DFT results

Task: estimate the DFT (LDA) result for a neutral aluminum-on-antimony antisite (Al_{Sb}) (site 1 of 2) in ordered AlP0.5Sb0.5 (R3m, #160) (72-atom cell, from the pure elements) (remark: doubtful: it includes the strain energy of another functional's geometry).
Answer: energy of formation 2.02 eV

Task: estimate the DFT (LDA) result for a neutral selenium-on-tungsten antisite (Se_{W}) (next to 4 S and 2 Se) in NbW3S2Se6 (Imm2, #44) (24-atom cell, from the pure elements) (remark: doubtful: it includes the strain energy of another functional's geometry).
Answer: energy of formation 3.95 eV

Q: What does r2SCAN+SOC give for a neutral Hf vacancy in Hf2Zr3N5 (I4/mmm) (50-atom cell, from the pure elements) (remark: doubtful: it includes the strain energy of another functional's geometry)?
A: The energy of formation is 1.54 eV.

Task: estimate the PET-OMat-S (machine-learned potential) result for a neutral aluminum vacancy (V_{Al}) (site 3 of 4) in Al4N3P (P3m1, #156) (32-atom cell, from the pure elements).
Answer: energy of formation 4.95 eV

Task: estimate the DFT (LDA) result for a neutral native iodine interstitial (I_{i}) in Zn3AsBr2I (Pm, #6) (28-atom cell, from the pure elements) (remark: doubtful: it includes the strain energy of another functional's geometry).
Answer: energy of formation 0.47 eV

Task: estimate the vdW-DF-cx result for a neutral La vacancy in LaIrRhSnP (P4/nmm) (30-atom cell, from the pure elements) (remark: doubtful: it includes the strain energy of another functional's geometry).
Answer: energy of formation 5.27 eV

Q: What does PET-MAD-S 1.6 (machine-learned potential) give for a neutral scandium vacancy (V_{Sc}) in ScTiPd2 (P4/mmm, #123) (32-atom cell, from the pure elements)?
A: The energy of formation is 1.24 eV.

Task: estimate the DFT (r2SCAN) result for a neutral ruthenium vacancy (V_{Ru}) in La2Ru2Al (Immm, #71) (35-atom cell, from the pure elements).
Answer: energy of formation 0.81 eV

Q: What does hybrid DFT (HSE06) give for a neutral rhodium vacancy (V_{Rh}) in CaRh3O4 (Pm-3n, #223) (32-atom cell, from the pure elements) (remark: doubtful: it includes the strain energy of another functional's geometry)?
A: The energy of formation is 2.71 eV.

Task: estimate the DFT (LDA) result for a neutral native oxygen interstitial (O_{i}) in HfSn3O8 (Cm, #8) (36-atom cell, from the pure elements) (remark: doubtful: it includes the strain energy of another functional's geometry).
Answer: energy of formation 0.73 eV

Task: estimate the SOGGA result for a neutral Ti vacancy in TiCo2Pt (P4/mmm) (32-atom cell, from the pure elements) (remark: doubtful: it includes the strain energy of another functional's geometry).
Answer: energy of formation 4.75 eV

Task: estimate the SevenNet-0+D3(BJ) (machine-learned potential) result for a neutral oxygen vacancy (V_{O}) (next to 1 Ti) in Pb3Zr2TiO9 (P3m1, #156) (30-atom cell, from the pure elements).
Answer: energy of formation 4.73 eV

Q: What does DFT (PBEsol) give for a neutral fluorine vacancy (V_{F}) in BaAlBO3F2 (P6_3/m, #176) (48-atom cell, from the pure elements)?
A: The energy of formation is 6.43 eV.

Task: estimate the r2SCAN+rVV10 result for a neutral nitrogen vacancy (Vac_{N}) in VNCl4 (P-1, #2) (36-atom cell, from the pure elements).
Answer: energy of formation -1.62 eV

Q: What does r2SCAN+rVV10 give for a neutral magnesium-on-tin antisite (Mg_{Sn}) (site 1 of 2) in ordered Mg0.5Zn0.5SnO2 (Pm, #6) (32-atom cell, from the pure elements)?
A: The energy of formation is -2.37 eV.

Task: estimate the r2SCAN+D3(BJ)-ATM result for neutral interstitial hydrogen (H_{i}) in Zr8C4O3 (C2/m, #12) (30-atom cell, from the pure elements).
Answer: energy of formation -0.57 eV

Q: What does DFT (PBEsol) give for a neutral palladium vacancy (V_{Pd}) in Ti6PdBi (Pm-3, #200) (32-atom cell, from the pure elements)?
A: The energy of formation is 4.60 eV.

Task: estimate the DFT (PBEsol) result for a neutral Cd vacancy in LaAgCdP2 (P3m1) (45-atom cell, from the pure elements).
Answer: energy of formation 2.01 eV

Task: estimate the DFT (PBEsol) result for a neutral Ge vacancy (next to 2 S, 3 Se and 1 Te) in Ge3SSeTe (P1) (36-atom cell, from the pure elements).
Answer: energy of formation 0.53 eV

Task: estimate the MACE-MPA-0 (machine-learned potential) result for a neutral Zn vacancy (site 4 of 5) in CdZn5S6 (Cm) (24-atom cell, from the pure elements).
Answer: energy of formation 3.53 eV

Q: What does DFT (PBEsol) give for a neutral carbon vacancy (V_{C}) in Ge3Si2C (P3m1, #156) (24-atom cell, from the pure elements)?
A: The energy of formation is -2.23 eV.

Task: estimate the DFT (LDA) result for a neutral lanthanum vacancy (V_{La}) (next to 1 P and 5 Se) in La5PSe4 (I4/mmm, #139) (30-atom cell, from the pure elements) (remark: doubtful: it includes the strain energy of another functional's geometry).
Answer: energy of formation 3.15 eV

Q: What does DFT (r2SCAN) give for neutral interstitial nitrogen (N_{i}) in V2CrMn (Fm-3m, #225) (32-atom cell, from the pure elements)?
A: The energy of formation is -1.05 eV.

Q: What does MACE-MPA-0 (machine-learned potential) give for a neutral gallium-on-indium antisite (Ga_{In}) in ordered In0.25Ga0.25Al0.5N (C2/m, #12) (32-atom cell, from the pure elements)?
A: The energy of formation is -0.85 eV.